At the HISS level, an O vacancy with 2 N in place of 2 O beside it near the interface of amorphous HfO2 on amorphous InGa3Zn2O8 (within non-crystalline InGa3Zn2O8, 0.7 Å from interface no. 1) (remark: one site in one model; a nearby site is lower; a lower state of another sort isn't counted; a lower structure may be missing; the defect moves or rebonds away from this site; includes a wider rearrangement of the stack; not checked against measurements) shows a passivation energy relative to N2 and O2 molecular reservoirs (negative = exothermic), EF at midgap of amorphous InGa3Zn2O8 of 6.00 eV.